Relaxed structures from a DFT study of interstitial H near the interface of Si3N4 on GaN(1-100)

They can include metastable forms and reference structures, such as a clean host or a free molecule. Learned potentials proposed many of the starting structures, and made any amorphous part.

A periodic cell (Ga160H37N300Si100, net moment 1 μB), relaxed in HSE06:
597
Lattice="12.7344 10.3688 0 -12.7344 10.3688 0 -0.7444 -0.0573 24.4299" pbc="T T T"
H -5.027 9.904 -0.002
Ga -1.797 2.434 0.53
N 4.554 4.469 0.528
Ga -8.053 12.788 0.453
Ga -1.803 12.802 0.533
Ga 4.682 12.786 0.451
Ga -4.954 12.962 0.455
Ga 7.783 12.959 0.451
N 4.556 14.834 0.527
N -11.309 9.606 0.617
N 1.423 9.607 0.618
Ga 1.464 2.525 0.661
N -5.046 4.605 0.699
N 1.292 4.573 0.699
N -1.896 9.682 0.708
N 10.843 9.689 0.691
Ga 1.461 12.892 0.657
N -1.911 14.824 0.75
N 1.291 14.94 0.686
N -5.047 14.978 0.703
N -1.909 4.449 0.757
Ga -8.184 7.746 0.927
Ga -1.903 7.718 0.939
Ga 1.275 7.684 0.912
Ga 4.549 7.749 0.931
N -8.002 9.687 0.854
N 4.729 9.688 0.851
Ga -1.901 18.093 0.93
Ga 1.276 18.052 0.907
Ga -5.023 7.708 0.963
Ga 7.71 7.712 0.965
N -4.969 9.648 0.982
N 7.765 9.65 0.98
Ga -0.198 10.331 1.524
Ga 12.54 10.332 1.519
N -3.404 12.316 1.549
N 9.335 12.315 1.543
N -0.193 1.917 1.556
Ga 2.95 5.134 1.579
Ga -9.705 10.337 1.637
Ga 3.027 10.338 1.637
N -9.642 12.297 1.6
N -0.195 12.286 1.556
N 3.09 12.297 1.596
N -6.485 12.357 1.58
N 6.251 12.357 1.578
Ga 2.949 15.501 1.572
Ga -3.459 5.133 1.741
Ga -0.294 5.139 1.695
Ga 6.099 5.127 1.687
Ga -3.386 10.378 1.742
Ga 9.352 10.377 1.735
Ga -3.459 15.505 1.74
Ga -0.294 15.51 1.688
Ga 6.101 15.494 1.684
N -6.636 7.061 1.837
N 2.91 7.085 1.755
N 6.099 7.063 1.839
Ga -6.517 10.42 1.794
Ga 6.216 10.42 1.791
N -0.321 17.468 1.846
N 2.91 17.452 1.75
N -3.458 7.071 1.883
N -0.32 7.098 1.851
N -3.454 17.444 1.877
Ga -0.214 2.539 3.436
Ga 3.021 2.558 3.446
N 2.969 4.513 3.442
N -0.209 9.717 3.426
Ga -3.399 12.924 3.447
Ga -0.215 12.908 3.435
Ga 3.02 12.927 3.443
Ga 9.337 12.923 3.444
N 2.968 14.882 3.437
N -0.209 20.086 3.422
N -3.431 4.494 3.549
N -0.244 4.491 3.515
N -9.759 9.698 3.472
N 2.975 9.699 3.473
Ga -6.555 12.939 3.456
Ga 6.18 12.938 3.454
N -6.609 14.878 3.511
N -3.431 14.864 3.548
N -0.244 14.861 3.509
N 6.126 14.877 3.509
Ga -6.608 7.749 3.619
Ga 2.936 7.734 3.571
Ga -0.258 7.758 3.622
Ga 6.127 7.75 3.621
Ga 9.31 7.75 3.647
N -6.569 9.713 3.587
N -3.382 9.713 3.558
N 6.164 9.713 3.585
N 9.354 9.713 3.552
Ga -0.257 18.126 3.617
Ga 2.936 18.102 3.567
Ga -3.426 7.75 3.651
N -1.799 1.925 4.391
N 1.398 1.931 4.369
Ga 1.37 5.139 4.406
Ga 4.534 5.154 4.432
Ga -11.359 10.346 4.38
Ga -8.184 10.348 4.442
Ga -1.774 10.346 4.426
Ga 1.375 10.347 4.382
Ga 4.55 10.348 4.441
Ga 10.962 10.345 4.422
N -8.145 12.3 4.411
N -4.976 12.302 4.414
N -1.8 12.295 4.392
N 1.398 12.3 4.368
N 4.589 12.3 4.408
N 7.759 12.301 4.41
Ga 1.37 15.508 4.402
Ga 4.533 15.522 4.428
Ga -1.826 5.14 4.462
Ga -5.02 5.152 4.462
N -8.213 7.107 4.494
N -5.026 7.103 4.53
N -1.834 7.097 4.535
N 1.352 7.098 4.483
N 4.521 7.108 4.495
N 7.711 7.104 4.528
Ga -4.975 10.353 4.474
Ga 7.761 10.352 4.469
Ga -5.019 15.522 4.463
Ga -1.825 15.51 4.46
N -1.833 17.466 4.532
N 1.352 17.467 4.48
Ga 1.387 2.558 6.235
N -11.359 9.702 6.227
N 1.375 9.702 6.229
Ga 1.386 12.928 6.234
Ga -1.799 2.553 6.257
N -5.011 4.514 6.292
N -1.822 4.503 6.297
N 1.381 4.511 6.255
N 4.552 4.522 6.273
Ga -5.014 7.748 6.344
Ga -1.828 7.738 6.346
Ga 1.363 7.741 6.305
Ga 7.721 7.748 6.342
Ga -8.194 7.752 6.318
Ga 4.54 7.752 6.319
N -8.189 9.709 6.27
N -4.982 9.704 6.287
N -1.782 9.698 6.265
N 4.544 9.709 6.269
N 7.752 9.703 6.283
N 10.952 9.698 6.262
Ga -8.162 12.939 6.262
Ga -4.985 12.935 6.271
Ga -1.799 12.922 6.258
Ga 4.573 12.939 6.259
Ga 7.75 12.935 6.268
N -5.011 14.883 6.293
N -1.822 14.872 6.295
N 1.381 14.881 6.252
N 4.552 14.891 6.269
Ga -1.827 18.107 6.343
Ga 1.364 18.11 6.302
N -0.197 1.918 7.186
Ga -3.421 5.14 7.226
Ga -0.214 5.134 7.196
Ga 2.965 5.154 7.205
Ga 6.138 5.159 7.224
N -6.609 7.114 7.245
N -3.428 7.095 7.247
N -0.224 7.091 7.221
N 2.95 7.108 7.223
N 6.126 7.114 7.245
Ga -12.928 10.332 7.187
Ga -9.784 10.347 7.177
Ga -3.38 10.337 7.175
Ga -0.194 10.332 7.189
Ga 2.951 10.347 7.176
Ga 9.354 10.337 7.171
Ga -6.586 10.355 7.167
Ga 6.149 10.354 7.164
N -9.761 12.303 7.185
N -6.578 12.31 7.21
N -3.388 12.292 7.195
N -0.197 12.287 7.186
N 2.974 12.303 7.182
N 6.157 12.31 7.206
N 9.346 12.291 7.193
Ga -3.421 15.509 7.226
Ga -0.214 15.503 7.194
Ga 2.965 15.523 7.202
Ga 6.138 15.528 7.221
N -3.427 17.463 7.245
N -0.224 17.46 7.218
N 2.95 17.477 7.221
Ga -0.19 2.534 9.048
Ga -3.387 2.552 9.048
N -0.208 4.486 9.033
Ga -0.241 7.724 9.045
Ga -9.78 7.756 9.045
Ga 2.953 7.755 9.047
N -9.772 9.712 9.009
N -6.581 9.725 8.977
N -3.387 9.68 8.986
N -0.18 9.682 9.025
N 2.961 9.712 9.009
N 6.153 9.724 8.974
N 9.346 9.68 8.981
Ga -0.19 12.904 9.048
Ga -9.751 12.952 9.034
Ga 2.984 12.952 9.03
N -0.208 14.856 9.031
N 2.986 14.902 9.049
Ga -0.241 18.093 9.043
N -0.18 20.05 9.023
N -3.439 4.5 9.065
N 2.985 4.532 9.052
Ga -3.447 7.725 9.079
Ga -6.601 7.769 9.076
Ga 6.133 7.768 9.076
Ga -3.387 12.921 9.051
Ga -6.57 12.961 9.068
Ga 6.165 12.961 9.062
N -6.588 14.904 9.062
N -3.439 14.869 9.065
N 6.147 14.905 9.059
Ga -3.448 18.093 9.076
N -1.841 7.048 9.942
N 1.353 7.093 9.948
Ga -1.797 10.289 9.912
Ga 10.936 10.289 9.906
Ga -8.166 10.401 9.871
Ga -4.976 10.351 9.874
Ga 4.569 10.401 9.869
Ga 7.758 10.35 9.87
Ga -1.821 15.463 9.949
N -1.842 17.417 9.938
N 1.354 17.463 9.945
N -1.784 1.876 9.968
N 1.42 1.909 9.992
Ga -1.821 5.094 9.95
Ga 1.379 5.132 9.963
Ga -5.023 5.155 10.043
Ga 4.577 5.175 10.015
N -8.199 7.13 9.983
N -5.039 7.107 10.039
N 4.535 7.128 9.983
N 7.695 7.106 10.038
Ga -11.335 10.323 9.99
Ga 1.399 10.323 9.991
N -1.784 12.246 9.97
N -4.971 12.315 9.998
N 1.421 12.278 9.989
N 7.763 12.314 9.994
N -8.179 12.361 10.008
N 4.557 12.361 10.002
Ga -5.023 15.523 10.045
Ga 1.38 15.503 9.959
Ga 4.579 15.546 10.011
N -4.971 9.686 11.641
N 7.761 9.685 11.636
N -8.115 9.782 11.643
N 4.618 9.779 11.64
N -1.783 9.587 11.692
N 10.947 9.588 11.685
Ga -1.758 2.457 11.827
Ga 1.462 2.523 11.837
N -1.83 4.399 11.754
N 1.408 4.468 11.786
Ga -1.898 7.644 11.765
Ga 1.299 7.735 11.754
Ga -8.243 7.826 11.785
Ga 4.488 7.823 11.784
Ga -1.757 12.829 11.828
Ga 1.464 12.897 11.832
N -1.829 14.772 11.755
N 1.411 14.842 11.783
Ga -1.901 18.014 11.76
Ga 1.301 18.107 11.75
N -5.072 4.548 11.906
N 4.612 4.618 11.882
Ga -5.078 7.763 11.897
Ga 7.655 7.762 11.896
N -11.298 9.695 11.852
N 1.437 9.693 11.854
Ga -8.166 13.04 11.874
Ga -4.932 12.964 11.862
Ga 4.573 13.042 11.864
Ga 7.802 12.964 11.857
N -5.072 14.916 11.908
N 4.616 14.989 11.877
Ga -6.503 10.416 12.548
Ga 6.229 10.414 12.543
N -0.298 6.96 12.635
Ga -3.371 10.146 12.625
Ga 9.361 10.146 12.618
N -6.558 12.337 12.649
N 6.177 12.336 12.643
N -0.298 17.339 12.629
Ga -0.233 4.96 12.71
N 2.857 7.1 12.704
Ga -12.961 10.246 12.743
Ga -0.224 10.25 12.749
N -0.091 12.226 12.748
Ga -0.23 15.338 12.707
N 2.859 17.474 12.703
N -0.093 1.851 12.753
Ga -3.399 4.959 12.789
Ga 2.947 5.166 12.763
N -3.461 6.941 12.767
Ga -9.593 10.335 12.765
Ga 3.142 10.334 12.762
N -3.347 12.106 12.793
N 9.385 12.106 12.788
Ga -3.399 15.328 12.792
Ga 2.951 15.54 12.757
N -3.462 17.311 12.766
N -6.728 7.373 12.935
N 6.004 7.371 12.934
Ga -6.61 5.303 13.041
Ga 6.123 5.3 13.043
N -9.698 12.298 12.981
N 3.045 12.3 12.968
H 6.168 12.513 13.647
H -6.566 12.514 13.653
N -8.881 9.167 14.136
N 3.847 9.164 14.135
H -0.756 9.883 14.143
H -0.773 20.234 14.129
Si -10.055 7.985 14.227
Si 2.676 7.981 14.228
N -3.767 9.197 14.207
N 8.963 9.198 14.201
Si -0.293 7.418 14.301
N -0.302 14.423 14.349
Si -0.294 17.808 14.292
N -3.431 3.882 14.372
N -0.31 4.045 14.353
N 3.175 4.348 14.414
Si -3.453 7.541 14.445
Si -7.27 8.557 14.355
Si 5.46 8.553 14.351
N -6.352 9.972 14.375
N 6.375 9.97 14.369
N -3.43 14.251 14.374
N 3.186 14.722 14.406
Si -3.455 17.912 14.443
Si -3.15 2.193 14.508
Si -0.102 2.385 14.46
Si -3.142 12.561 14.515
Si -0.096 12.763 14.452
N 1.062 8.446 14.615
Si 2.929 13.04 14.632
N 1.068 18.831 14.609
Si -9.822 13.035 14.652
N -1.849 7.507 14.962
N -6.714 15.368 14.992
N 6.025 15.373 14.992
N -1.85 17.886 14.959
N -1.564 1.775 15.119
N -1.553 12.154 15.118
Si -4.845 10.043 15.193
Si 7.881 10.041 15.183
N 1.402 2.15 15.398
N 0.291 6.287 15.426
N 1.42 12.523 15.37
N 0.291 16.674 15.409
H -1.559 0.856 15.542
Si 4.479 4.426 15.527
N -4.31 6.321 15.492
Si 4.484 14.799 15.524
N -4.31 16.688 15.49
H -1.545 11.248 15.568
N -4.128 11.594 15.638
N 8.588 11.597 15.625
N 2.881 7.152 15.691
N 2.88 17.526 15.692
N -7.155 7.581 15.755
N 5.579 7.578 15.752
N -8.466 13.028 15.812
N 4.279 13.029 15.802
Si -0.359 15.213 15.843
Si -3.555 4.683 15.856
Si -0.364 4.825 15.853
H -1.793 7.278 15.947
Si -3.549 15.05 15.859
H -1.789 17.645 15.94
Si -5.972 6.312 16.035
Si 6.762 6.306 16.032
Si 1.278 7.445 16.096
Si 1.277 17.829 16.09
N -1.96 4.856 16.517
N 7.699 9.044 16.542
H -5.391 13.877 16.494
H 7.327 13.892 16.467
N -1.952 15.232 16.514
N -5.032 9.045 16.551
Si -8.534 7.122 16.694
Si 4.2 7.119 16.692
H -6.007 8.795 16.683
H 6.727 8.785 16.672
N -4.478 3.558 16.881
N -10.51 10.485 16.909
N 2.224 10.481 16.9
N -4.456 13.92 16.895
N 4.267 5.377 16.986
N 4.268 15.747 16.985
Si 1.615 1.761 17.142
H 1.573 4.87 17.124
Si 1.634 12.135 17.102
H 1.584 15.293 17.114
N 0.635 4.501 17.238
N 0.647 14.924 17.229
Si -4.05 12.244 17.313
Si 8.652 12.249 17.293
Si -8.318 12.616 17.477
Si 4.427 12.615 17.467
N 0.791 8.022 17.57
H -2.822 9.775 17.601
H 9.906 9.779 17.597
N 0.791 18.398 17.567
N -6.127 6.264 17.897
N 6.609 6.26 17.893
Si 8.527 9.467 17.95
Si -11.699 9.727 17.865
Si 1.035 9.72 17.854
N -0.693 20.32 17.947
Si -4.199 9.468 17.958
N -0.69 9.947 17.957
N -7.955 10.979 18.035
N 4.779 10.975 18.029
Si -1.874 5.34 18.128
N -8.889 8.105 18.082
N 3.841 8.104 18.077
Si -9.306 9.849 18.106
Si 3.429 9.846 18.099
N -9.894 12.897 18.144
N 2.85 12.894 18.126
Si -1.87 15.713 18.127
N 0.225 12.425 18.157
N -7.117 13.665 18.239
N 5.622 13.663 18.235
N 0.234 1.999 18.274
N -2.638 2.112 18.28
Si 5.371 5.096 18.252
N -1.829 7.032 18.317
N -4.99 11.038 18.307
N 7.733 11.037 18.298
N -2.611 12.475 18.314
Si 5.372 15.464 18.251
N -1.831 17.408 18.31
Si -0.656 8.214 18.476
Si -0.656 18.586 18.468
Si -1.237 1.05 18.711
Si 0.364 3.699 18.727
Si 0.376 14.099 18.699
Si -1.187 11.403 18.78
H 2.337 16.566 18.85
H 2.338 6.19 18.85
N -3.402 5.131 18.98
N -4.274 8.073 18.967
N 8.455 8.075 18.961
Si 6.207 10.647 19.023
Si -6.521 10.654 19.025
N -3.394 15.501 18.981
N -1.165 4.215 19.242
N -10.645 9.847 19.245
N 2.087 9.844 19.238
N -1.151 14.597 19.243
Si -5.878 7.514 19.273
Si 6.853 7.51 19.273
Si -2.778 3.516 19.411
Si -3.199 6.839 19.399
Si 3.416 7.003 19.408
N -6.691 9.014 19.399
N 6.036 9.008 19.4
Si -2.765 13.886 19.42
Si -3.2 17.21 19.391
Si 3.42 17.37 19.409
N 4.766 5.863 19.707
N 4.761 16.22 19.71
H 0.25 11.363 19.846
Si 2.754 13.265 19.843
Si 2.751 2.893 19.863
N 1.561 4.176 19.919
H -5.233 4.353 19.898
Si -6.948 13.146 19.907
Si 5.792 13.138 19.902
N 1.573 14.55 19.9
H -5.235 14.724 19.896
N -0.161 8.364 20.089
H -7.385 8.942 20.136
H 5.347 8.937 20.143
N -0.149 18.739 20.077
N -1.819 10.756 20.412
N 11.047 10.83 20.364
Si -11.255 8.924 20.521
Si 1.465 8.925 20.519
N 6.015 11.545 20.507
N -6.72 11.552 20.509
N -8.429 13.646 20.502
N 4.306 13.631 20.495
N -5.793 14.224 20.59
N 6.95 14.209 20.588
N -9.922 7.823 20.812
N 2.804 7.829 20.808
N -3.292 2.826 20.932
N -3.301 13.206 20.942
H -0.672 3.351 20.954
N -2.76 6.887 21.019
N -5.86 7.232 21.001
N 6.878 7.231 21.003
N -10.629 12.187 21.003
N 2.073 12.188 20.967
H -0.703 13.69 20.951
N -2.767 17.257 21.011
Si 4.778 4.808 21.111
Si 4.771 15.162 21.111
H -2.051 6.18 21.227
Si -0.894 9.482 21.192
H -2.064 16.546 21.223
Si -0.865 19.876 21.167
H -5.792 6.27 21.292
H 6.99 6.273 21.292
H 2.668 11.435 21.275
H -9.974 11.518 21.378
Si 1.743 4.981 21.468
N -0.675 12.863 21.536
Si 1.74 15.344 21.458
Si -2.121 1.708 21.558
N -0.646 2.538 21.558
Si -2.167 12.05 21.571
N -12.044 9.772 21.811
N 0.673 9.783 21.809
N 3.345 5.229 21.874
Si -4.728 13.612 21.88
Si 8.016 13.598 21.878
N 3.34 15.566 21.882
Si 0.923 12.677 22.14
Si 0.948 2.321 22.152
Si -6.853 11.383 22.299
Si 5.879 11.379 22.297
N 1.153 6.385 22.364
Si -2.964 7.812 22.405
Si -5.802 8.266 22.443
Si 6.931 8.268 22.443
N 1.156 16.747 22.36
Si -2.962 18.196 22.388
H -1.173 3.908 22.472
Si 2.614 7.441 22.497
H -1.195 14.272 22.461
Si 2.613 17.812 22.502
N -1.766 19.428 22.527
N -1.753 9.026 22.578
N 1.178 14.276 22.634
N 1.21 3.917 22.664
N -4.224 9.023 22.655
N 8.507 9.031 22.651
N -6.994 9.592 22.672
N 5.735 9.589 22.668
N -7.164 15.222 22.687
N 5.574 15.217 22.682
N -4.293 4.594 22.86
N -1.288 4.847 22.871
N -5.629 12.481 22.91
N 7.11 12.471 22.907
N -4.3 14.977 22.861
N -1.299 15.211 22.857
N -10.051 9.176 23.106
N 2.677 9.181 23.097
N -2.624 11.676 23.215
N 10.13 11.688 23.196
N -8.31 11.622 23.304
N 4.425 11.622 23.304
Si 0.325 5.193 23.433
Si 4.065 5.295 23.433
Si -2.908 10.003 23.403
Si 9.828 10.019 23.386
Si -11.522 10.076 23.385
Si 1.205 10.075 23.385
Si 0.316 15.556 23.419
Si 4.068 15.657 23.431
Si -5.746 5.33 23.522
Si -8.554 9.92 23.531
Si 4.176 9.921 23.527
Si -5.751 15.705 23.527
N 1.016 1.385 23.562
Si -2.791 5.145 23.587
N -5.852 7.027 23.646
N 6.885 7.032 23.648
N 1.012 11.754 23.556
Si -2.795 15.525 23.581
N -2.869 6.804 23.749
N -8.998 6.919 23.677
N 3.734 6.926 23.682
N -2.849 17.187 23.733
H 0 6.808 24.088
H 0 17.179 24.08
H 6.962 9.847 24.425
